Relaxed structures from a DFT study of Ru on Si's site at the perfect screw dislocation in Si (Fd-3m)

They can include metastable forms and reference structures, such as a clean host or a free molecule. Learned potentials proposed many of the starting structures, and made any amorphous part.

The defect in the dipole's cell (RuSi575, charge -2), relaxed in r2SCAN:
576
Lattice="20.3435 -18.8596 1.9249 19.8426 18.8596 -1.9245 0 0 15.3992" pbc="T T T"
Si 28.89 9.806 -0.966
Si 13.275 8.98 -0.701
Si 26.658 9.052 -0.75
Si 13.278 6.621 -0.628
Si 15.498 9.777 -0.554
Si 24.406 13.01 -0.581
Si 17.765 5.875 -0.458
Si 24.447 5.905 -0.536
Si 19.97 9.038 -0.493
Si 22.193 9.842 -0.537
Si 15.49 12.136 -0.528
Si 22.183 12.201 -0.486
Si 19.984 6.681 -0.449
Si 17.711 12.935 -0.448
Si 17.798 3.52 -0.315
Si 17.686 15.291 -0.323
Si 19.9 16.102 -0.295
Si 19.835 18.455 -0.054
Si 15.746 0.363 -0.023
Si 39.037 0.38 -0.003
Si 13.579 -0.453 0.052
Si 26.679 -0.381 0.072
Si 5.59 0.438 0.08
Si 24.654 -3.512 0.407
Si 13.508 -2.813 0.361
Si 28.8 0.512 0.386
Si 5.483 2.783 0.358
Si 34.511 3.467 0.381
Si 26.877 -2.71 0.547
Si 32.299 2.639 0.499
Si 11.321 -3.704 0.643
Si 7.717 3.505 0.61
Si 11.306 -6.024 0.715
Si 7.71 5.88 0.707
Si 29.149 -6.678 0.847
Si 30.01 6.666 0.835
Si 29.146 -9.039 0.925
Si 30.019 9.024 0.914
Si 9.054 -6.693 1.037
Si 9.925 9.012 0.976
Si 9.926 6.65 1.054
Si 31.362 -5.892 1.171
Si 31.35 -3.519 1.222
Si 27.749 3.679 1.22
Si 27.759 5.999 1.159
Si 12.16 9.764 1.19
Si 25.544 9.848 1.22
Si 14.409 5.85 1.347
Si 25.542 12.212 1.29
Si 6.759 -2.666 1.377
Si 12.21 2.677 1.355
Si 16.634 6.646 1.443
Si 23.329 6.698 1.399
Si 16.62 9.004 1.39
Si 23.318 9.057 1.368
Si 18.843 9.806 1.432
Si 14.373 12.914 1.39
Si 4.538 -3.486 1.496
Si 33.577 -2.797 1.521
Si 25.572 2.782 1.539
Si 14.431 3.49 1.498
Si 21.108 5.898 1.483
Si 18.828 12.163 1.473
Si 21.048 12.966 1.463
Si 10.294 -0.549 1.608
Si 18.923 2.733 1.645
Si 21.136 3.541 1.618
Si 21.017 15.321 1.603
Si 33.487 -0.447 1.795
Si 2.184 0.413 1.903
Si 12.416 0.353 1.89
Si 18.997 0.382 1.918
Si 25.511 0.425 1.896
Si 35.705 0.354 1.903
Si 16.79 -0.431 1.964
Si 23.346 -0.385 1.951
Si 6.672 -0.342 2.028
Si 19.146 -16.127 2.171
Si 21.358 -15.311 2.198
Si 21.286 -3.542 2.219
Si 16.835 -2.786 2.192
Si 21.342 -12.956 2.33
Si 19.09 -6.703 2.342
Si 14.623 -3.591 2.293
Si 23.498 -2.73 2.267
Si 35.653 2.701 2.251
Si 4.355 3.571 2.284
Si 16.875 -12.224 2.368
Si 23.562 -12.152 2.409
Si 16.874 -9.866 2.421
Si 23.565 -9.794 2.443
Si 19.095 -9.06 2.381
Si 14.632 -5.946 2.42
Si 21.308 -5.897 2.355
Si 14.653 -13.03 2.456
Si 25.793 -6.631 2.521
Si 10.157 -2.775 2.511
Si 31.156 3.487 2.537
Si 12.411 -9.095 2.617
Si 25.785 -8.986 2.582
Si 12.417 -6.745 2.627
Si 28.043 -3.495 2.586
Si 28.03 -5.863 2.708
Si 8.813 2.864 2.658
Si 31.149 5.849 2.686
Si 8.71 0.558 2.933
Si 28.788 0.578 2.857
Si 28.892 9.832 2.892
Si 7.934 -5.869 3.029
Si 11.06 5.846 3.047
Si 32.502 -6.745 3.097
Si 28.905 2.889 3.07
Si 26.651 6.74 3.131
Si 26.655 9.089 3.13
Si 7.946 -3.499 3.151
Si 30.266 -2.781 3.176
Si 11.064 3.48 3.187
Si 13.284 6.638 3.234
Si 13.272 9.001 3.169
Si 24.439 5.929 3.328
Si 15.5 9.783 3.3
Si 22.193 9.832 3.311
Si 15.485 12.14 3.332
Si 24.405 12.997 3.257
Si 34.701 -3.589 3.438
Si 17.761 5.867 3.392
Si 19.983 6.672 3.401
Si 19.969 9.03 3.355
Si 22.182 12.191 3.36
Si 17.706 12.941 3.408
Si 36.915 -2.788 3.548
Si 3.385 -2.72 3.48
Si 15.575 2.7 3.483
Si 17.794 3.51 3.536
Si 24.457 3.573 3.457
Si 17.677 15.298 3.542
Si 22.248 2.765 3.57
Si 19.891 16.105 3.564
Si 3.229 -0.379 3.82
Si 36.872 -0.434 3.78
Si 26.774 -0.332 3.78
Si 15.629 0.358 3.846
Si 32.525 0.36 3.837
Si 39.076 0.38 3.834
Si 19.812 18.455 3.837
Si 13.399 -0.458 3.941
Si 20.108 -0.403 3.876
Si 5.398 0.433 3.9
Si 22.294 0.416 3.857
Si 22.487 -16.097 4.097
Si 18.025 -15.348 4.132
Si 17.957 -3.569 4.132
Si 20.168 -2.756 4.114
Si 30.415 -0.564 4.073
Si 13.498 -2.803 4.213
Si 5.467 2.791 4.21
Si 34.523 3.487 4.238
Si 18.004 -12.991 4.271
Si 24.685 -12.935 4.336
Si 20.224 -12.183 4.266
Si 20.221 -9.825 4.308
Si 15.758 -6.727 4.333
Si 22.441 -6.66 4.304
Si 17.975 -5.925 4.26
Si 24.645 -3.487 4.252
Si 13.537 -12.242 4.426
Si 15.757 -9.084 4.362
Si 22.443 -9.019 4.353
Si 24.664 -5.851 4.402
Si 26.866 -2.669 4.373
Si 32.304 2.684 4.367
Si 26.908 -12.153 4.509
Si 13.538 -9.889 4.496
Si 26.91 -9.798 4.523
Si 11.263 -3.525 4.459
Si 7.654 3.681 4.497
Si 11.268 -5.9 4.552
Si 7.668 6 4.572
Si 29.144 -6.685 4.698
Si 30.02 6.662 4.675
Si 29.139 -9.044 4.769
Si 9.926 9.024 4.825
Si 30.021 9.023 4.757
Si 9.051 -6.666 4.897
Si 9.921 6.666 4.897
Si 31.397 -6.017 5.009
Si 27.789 5.935 5.007
Si 31.401 -3.698 5.066
Si 27.79 3.582 5.066
Si 12.152 9.789 5.069
Si 25.527 9.88 5.08
Si 25.527 12.231 5.149
Si 6.769 -2.698 5.197
Si 12.219 2.648 5.233
Si 14.41 5.835 5.199
Si 16.623 9.001 5.24
Si 23.313 9.062 5.225
Si 4.545 -3.505 5.333
Si 21.104 5.901 5.339
Si 16.634 6.641 5.294
Si 23.322 6.702 5.264
Si 18.847 9.804 5.281
Si 18.835 12.162 5.321
Si 14.366 12.921 5.253
Si 21.057 12.969 5.31
Si 33.588 -2.813 5.371
Si 25.585 2.79 5.385
Si 14.44 3.471 5.353
Si 21.03 15.327 5.449
Si 8.69 0.529 5.455
Si 18.925 2.734 5.499
Si 21.138 3.544 5.481
Si 33.658 -0.454 5.69
Si 6.568 -0.374 5.732
Si 25.681 0.443 5.712
Si 16.811 -0.43 5.781
Si 23.467 -0.368 5.789
Si 2.18 0.409 5.809
Si 19.012 0.384 5.77
Si 35.823 0.354 5.765
Si 12.31 0.323 5.883
Si 19.159 -16.129 6.02
Si 21.37 -15.319 6.046
Si 16.838 -2.782 6.037
Si 14.625 -3.591 6.14
Si 21.297 -3.529 6.071
Si 23.511 -2.715 6.123
Si 35.669 2.696 6.098
Si 4.35 3.568 6.141
Si 21.35 -12.962 6.18
Si 16.882 -12.213 6.221
Si 19.1 -9.051 6.234
Si 19.098 -6.694 6.195
Si 21.317 -5.887 6.207
Si 14.662 -13.015 6.315
Si 23.569 -12.158 6.259
Si 16.879 -9.855 6.273
Si 23.565 -9.801 6.293
Si 14.637 -5.946 6.262
Si 12.41 -9.084 6.439
Si 25.791 -9.018 6.426
Si 12.412 -6.728 6.43
Si 25.787 -6.655 6.365
Si 28.004 -3.5 6.41
Si 8.822 2.752 6.364
Si 31.145 3.496 6.404
Si 10.166 -2.882 6.505
Si 30.403 -0.599 6.526
Si 31.144 5.861 6.538
Si 28.01 -5.868 6.552
Si 28.892 9.819 6.739
Si 10.272 -0.577 6.783
Si 7.917 -5.861 6.89
Si 30.251 -2.889 6.909
Si 11.042 5.846 6.889
Si 26.651 6.746 6.947
Si 32.483 -6.713 7.011
Si 7.916 -3.497 7.031
Si 28.91 2.841 6.964
Si 11.031 3.478 7.008
Si 13.275 8.977 7.013
Si 26.653 9.089 6.96
Si 13.277 6.619 7.078
Si 15.498 9.778 7.148
Si 24.408 13.009 7.124
Si 17.766 5.875 7.245
Si 24.45 5.918 7.179
Si 19.972 9.038 7.209
Si 22.194 9.843 7.165
Si 15.49 12.136 7.181
Si 22.184 12.202 7.215
Si 34.68 -3.586 7.312
Si 3.407 -2.723 7.322
Si 15.589 2.706 7.341
Si 24.484 3.558 7.326
Si 19.986 6.68 7.256
Si 17.711 12.935 7.254
Si 36.894 -2.784 7.413
Si 22.271 2.759 7.423
Si 17.802 3.521 7.39
Si 17.684 15.291 7.385
Si 19.898 16.102 7.407
Si 32.385 0.292 7.571
Si 3.363 -0.379 7.68
Si 20.155 -0.396 7.733
Si 36.825 -0.437 7.704
Si 15.747 0.364 7.684
Si 22.389 0.412 7.72
Si 39.026 0.376 7.717
Si 28.809 0.6 7.671
Si 19.833 18.454 7.657
Si 13.58 -0.452 7.756
Si 26.69 -0.359 7.751
Si 5.59 0.438 7.781
Si 22.479 -16.097 7.963
Si 18.034 -15.344 7.98
Si 17.962 -3.558 7.983
Si 20.179 -2.75 7.969
Si 18.01 -12.989 8.12
Si 20.228 -12.183 8.112
Si 17.975 -5.916 8.111
Si 24.652 -3.498 8.101
Si 13.51 -2.811 8.063
Si 5.483 2.783 8.059
Si 34.515 3.459 8.079
Si 24.685 -12.936 8.197
Si 20.224 -9.826 8.157
Si 15.756 -9.078 8.214
Si 22.444 -9.021 8.202
Si 15.755 -6.721 8.185
Si 22.444 -6.662 8.155
Si 24.665 -5.86 8.25
Si 32.298 2.632 8.189
Si 13.531 -12.223 8.278
Si 13.529 -9.86 8.343
Si 11.323 -3.7 8.344
Si 26.871 -2.699 8.251
Si 7.716 3.507 8.31
Si 26.9 -12.134 8.407
Si 26.905 -9.784 8.402
Si 11.309 -6.019 8.417
Si 7.709 5.882 8.406
Si 29.133 -6.673 8.547
Si 30.026 6.674 8.534
Si 29.139 -9.035 8.619
Si 30.026 9.031 8.613
Si 9.056 -6.683 8.739
Si 9.921 9.02 8.673
Si 27.774 6.018 8.845
Si 9.924 6.656 8.752
Si 31.335 -5.868 8.883
Si 27.774 3.705 8.892
Si 12.151 9.784 8.891
Si 25.545 9.851 8.938
Si 31.281 -3.488 8.998
Si 14.409 5.849 9.049
Si 25.542 12.215 8.999
Si 6.761 -2.666 9.077
Si 12.208 2.678 9.054
Si 16.633 6.647 9.143
Si 23.33 6.703 9.109
Si 16.621 9.004 9.09
Si 23.318 9.062 9.073
Si 18.843 9.806 9.132
Si 14.363 12.926 9.09
Si 4.54 -3.487 9.198
Si 33.534 -2.793 9.226
Si 14.43 3.489 9.198
Si 21.11 5.899 9.188
Si 18.83 12.162 9.173
Si 21.05 12.966 9.163
Si 10.29 -0.549 9.306
Si 18.931 2.734 9.348
Si 25.624 2.77 9.256
Si 21.145 3.541 9.328
Si 21.019 15.321 9.302
Si 33.35 -0.465 9.606
Si 35.607 0.334 9.631
Si 2.183 0.412 9.606
Si 12.411 0.354 9.588
Si 19.013 0.383 9.625
Si 16.801 -0.43 9.666
Si 23.542 -0.356 9.707
Si 6.674 -0.341 9.727
Si 25.789 0.429 9.749
Si 19.139 -16.131 9.882
Si 21.353 -15.315 9.902
Si 21.314 -3.526 9.923
Si 16.842 -2.784 9.894
Si 21.338 -12.96 10.033
Si 19.101 -6.696 10.042
Si 14.628 -3.588 9.993
Si 23.535 -2.716 9.985
Si 29.191 0.605 10.026
Si 35.62 2.68 9.968
Si 4.355 3.571 9.985
Si 16.877 -12.225 10.069
Si 23.557 -12.157 10.11
Si 16.877 -9.864 10.121
Si 23.56 -9.801 10.144
Si 19.099 -9.056 10.082
Si 14.637 -5.943 10.121
Si 21.322 -5.887 10.058
Si 14.654 -13.034 10.154
Si 25.784 -6.64 10.222
Si 10.156 -2.773 10.212
Si 31.181 3.474 10.245
Si 12.418 -9.088 10.318
Si 25.777 -8.991 10.282
Si 12.421 -6.74 10.328
Si 28.034 -3.502 10.275
Si 28.009 -5.861 10.404
Si 8.814 2.866 10.357
Si 31.158 5.836 10.382
Si 8.71 0.56 10.632
Si 28.894 9.824 10.595
Si 7.934 -5.867 10.733
Si 28.935 2.838 10.694
Si 11.058 5.851 10.745
Si 32.485 -6.719 10.806
Si 26.672 6.701 10.844
Si 26.665 9.062 10.837
Si 7.946 -3.498 10.852
Si 30.158 -2.511 10.855
Si 11.062 3.484 10.885
Si 13.281 6.643 10.931
Si 13.269 9.007 10.862
Si 24.448 5.919 11.028
Si 15.498 9.787 10.997
Si 22.191 9.835 11.012
Si 15.483 12.144 11.025
Si 24.404 12.999 10.962
Si 34.679 -3.577 11.141
Si 17.76 5.868 11.091
Si 19.981 6.674 11.1
Si 19.969 9.031 11.055
Si 22.182 12.193 11.061
Si 17.705 12.943 11.104
Si 36.898 -2.785 11.247
Si 3.387 -2.72 11.18
Si 15.572 2.699 11.18
Si 17.79 3.511 11.232
Si 24.481 3.563 11.16
Si 17.677 15.299 11.232
Si 22.269 2.758 11.273
Si 19.891 16.106 11.259
Si 3.235 -0.379 11.519
Si 36.836 -0.431 11.483
Si 15.62 0.356 11.538
Si 39.051 0.377 11.533
Si 19.817 18.456 11.523
Si 13.392 -0.459 11.636
Si 20.145 -0.404 11.568
Si 32.086 0.18 11.626
Si 5.402 0.434 11.599
Si 22.349 0.406 11.554
Si 27.208 -0.398 11.724
Si 22.487 -16.098 11.8
Si 17.999 -15.363 11.838
Si 17.965 -3.569 11.832
Si 20.179 -2.757 11.815
Ru 29.817 -0.455 11.834
Si 13.495 -2.804 11.911
Si 5.471 2.793 11.91
Si 34.45 3.433 11.945
Si 17.991 -13.005 11.975
Si 24.685 -12.934 12.037
Si 20.212 -12.193 11.967
Si 20.214 -9.835 12.01
Si 15.76 -6.729 12.033
Si 22.439 -6.673 12.008
Si 17.979 -5.925 11.96
Si 24.663 -3.513 11.961
Si 13.539 -12.247 12.127
Si 15.758 -9.086 12.063
Si 22.435 -9.03 12.054
Si 24.658 -5.869 12.108
Si 26.884 -2.723 12.114
Si 32.226 2.568 12.097
Si 26.909 -12.149 12.209
Si 13.541 -9.893 12.196
Si 26.912 -9.793 12.222
Si 11.262 -3.527 12.159
Si 7.657 3.684 12.196
Si 11.267 -5.902 12.253
Si 7.67 6.004 12.271
Si 29.144 -6.668 12.39
Si 30.019 6.629 12.376
Si 29.14 -9.029 12.466
Si 9.927 9.032 12.52
Si 30.017 8.997 12.455
Si 9.051 -6.671 12.598
Si 9.923 6.673 12.596
Si 31.374 -5.918 12.687
Si 31.351 -3.566 12.698
Si 27.812 5.822 12.703
Si 27.834 3.427 12.791
Si 12.149 9.808 12.753
Si 25.532 9.867 12.779
Si 25.529 12.222 12.849
Si 6.769 -2.697 12.897
Si 12.218 2.649 12.93
Si 14.408 5.836 12.894
Si 16.621 9.002 12.936
Si 23.313 9.06 12.922
Si 14.366 12.927 12.944
Si 4.546 -3.504 13.035
Si 14.437 3.472 13.05
Si 21.103 5.901 13.034
Si 16.632 6.642 12.991
Si 23.323 6.701 12.956
Si 18.845 9.806 12.979
Si 18.834 12.164 13.017
Si 21.056 12.97 13.009
Si 33.559 -2.787 13.067
Si 25.596 2.727 13.076
Si 21.029 15.328 13.145
Si 8.691 0.53 13.155
Si 18.92 2.733 13.191
Si 21.133 3.544 13.168
Si 6.57 -0.373 13.432
Si 33.562 -0.424 13.352
Si 18.996 0.381 13.438
Si 25.74 0.375 13.397
Si 16.799 -0.434 13.464
Si 23.498 -0.39 13.493
Si 2.184 0.411 13.502
Si 35.751 0.353 13.45
Si 12.308 0.323 13.58
Si 19.149 -16.132 13.721
Si 21.363 -15.321 13.745
Si 16.833 -2.786 13.731
Si 14.621 -3.597 13.837
Si 21.298 -3.539 13.776
Si 23.515 -2.736 13.823
Si 35.65 2.693 13.794
Si 4.352 3.569 13.84
Si 21.347 -12.965 13.879
Si 16.857 -12.237 13.923
Si 19.09 -9.064 13.934
Si 19.091 -6.705 13.896
Si 21.311 -5.897 13.908
Si 14.633 -13.057 14.017
Si 23.567 -12.161 13.959
Si 16.867 -9.874 13.974
Si 23.564 -9.805 13.992
Si 14.632 -5.953 13.96
Si 12.404 -9.098 14.139
Si 25.791 -9.021 14.127
Si 12.408 -6.739 14.129
Si 25.793 -6.661 14.068
Si 28.034 -3.522 14.123
Si 8.823 2.753 14.064
Si 31.103 3.457 14.12
Si 10.165 -2.883 14.205
Si 31.124 5.826 14.249
Si 28.02 -5.877 14.263
Si 30.304 -0.477 14.333
Si 10.272 -0.577 14.483
Si 7.916 -5.864 14.589
Si 30.257 -2.797 14.598
Si 11.043 5.847 14.587
Si 26.663 6.697 14.631
Si 32.48 -6.69 14.667
Si 7.915 -3.499 14.73
Si 11.033 3.479 14.707
Si 28.907 2.709 14.775
Si 34.683 -3.579 14.982
Si 3.406 -2.72 15.021
Si 15.587 2.706 15.038
Si 24.47 3.545 14.991
Si 36.898 -2.782 15.101
Si 22.253 2.753 15.108
Si 32.354 0.308 15.286
Si 3.363 -0.377 15.376
Si 20.097 -0.407 15.402
Si 36.842 -0.431 15.354
Si 22.308 0.399 15.356
Si 22.481 -16.095 15.658
Si 18.019 -15.349 15.676
Si 17.948 -3.568 15.68
Si 20.16 -2.759 15.66
Si 18.003 -12.995 15.818
Si 20.222 -12.187 15.81
Si 17.965 -5.926 15.809
Si 24.687 -12.935 15.896
Si 20.22 -9.831 15.856
Si 15.746 -9.09 15.913
Si 22.441 -9.026 15.901
Si 15.746 -6.731 15.883
Si 22.439 -6.67 15.855
Si 24.662 -5.87 15.949
Si 13.511 -12.246 15.98
Si 13.519 -9.879 16.043
Si 26.903 -12.133 16.108
Si 26.909 -9.783 16.101
